Computed values

formula & symmetry & system & experimental value & theory & remark & result \\
\hline
AlZn₂AgS₄ & I4̄2m, #121 & - & - & r2SCAN meta-GGA & - & mean atomic volume 20.3 Å^3/atom \\
Ga₈NiLa₂ & Cmmm, #65 & Sc substitutional on La, substitution level 1/6 & - & mBEEF & doubtful: it includes the strain energy of another functional's geometry & substitution energy -0.08 eV \\
HfCaSiO₅ & C2/c, #15 & B substitutional on Si, substitution level 1/4 & - & DFT (PBEsol) & - & total magnetization of the cell 1 μ_B; largest atomic spin magnetic moment 0.317 μ_B \\
FeCo & P4mm, #99 & - & FeCo (Pm-3m): ordered moment = 2.8 μB (for Fe, ordered alloy, approximate, neutron diffraction and magnetization) & v2-sregTM & - & DOS near EF (about ±0.4 eV) 0.625 states/eV per atom; spin polarization near the Fermi level -53.40 %; largest atomic spin magnetic moment 2.805 μ_B \\
SnCd₂Pb₄Te₇ & Cm, #8 & Ag substitutional on Pb (site 2 of 4), substitution level 1/12 & - & MACE-MPA-0 (machine-learned potential) & - & substitution energy 1.00 eV \\
AlKFr₂Cl₆ & Fm3̄m, #225 & - & - & GAM & - & average electronic part of the relative permittivity 2.711; static refractive index n(0) averaged over directions 1.647; optical anisotropy Δn (ne − no) 0.000 \\
H2CuSeO5 & P-1 & - & - & DFT (PBEsol) & - & lattice parameter a 5.216 Å; lattice constant b 5.523 Å; c lattice constant 7.574 Å \\
K2NiF4-type Ca₂SiO₄ & - & Pd substitutional on Ca, substitution level 1/10 & - & r2SCAN meta-GGA & - & calculated largest spacing between adjacent energy levels near the Fermi level 3.195 eV; calculated HOMO-LUMO energy gap ΔEHL 1.288 eV \\
Al₄FeMn & P4/mmm, #123 & - & - & DFT (PBEsol) & - & lattice parameter a 2.991 Å; c lattice constant 8.537 Å \\
Pd₃Sr₂ & Cmce, #64 & (110)-oriented surface, slab thickness = 7.2 Å & - & DFT (PBEsol) & - & calculated electronic band gap 0.00 eV \\
SnGeSi10 & P3m1 & neutral Ge-on-Si antisite (site 5 of 10), 48-atom cell & - & HISS & - & calculated largest spacing between adjacent energy levels near the Fermi level 0.656 eV; calculated HOMO-LUMO energy gap ΔEHL 0.656 eV \\
ZnCu₂Br₄ & P4̄2m, #111 & - & - & r2SCAN meta-GGA & - & reciprocal of the direction-averaged inverse hole effective mass 1.245 mₑ; Hill shear modulus 11.20 GPa; polycrystalline Young's modulus (Hill) 29.68 GPa; C11 36.57 GPa; C12 21.63 GPa; C13 25.20 GPa \\
Zn₄STe₃ & R3m, #160 & Sb substitutional on Te (site 2 of 3), substitution level 1/12 & - & r2SCAN meta-GGA & - & lattice parameter a 4.190 Å; c lattice constant 41.38 Å; mean dopant-site bond length (CN = 4) 2.579 Å; ΔV/V (per-atom volumes) -0.183 % \\
CaHfNi2 & P4/mmm & - & - & r2SCAN meta-GGA & - & DOS near EF (about ±0.4 eV) 0.611 states/eV per atom \\
AlPd₂Ba & R3̄m, #166 & neutral Pd-on-Al antisite defect, 52-atom simulation cell, with respect to the elemental phases & - & r2SCAN meta-GGA & - & formation energy E_f 0.89 eV \\
SnTi₂S₄Te₂ & Cm, #8 & - & - & rVV10 & - & bulk modulus K 30 GPa \\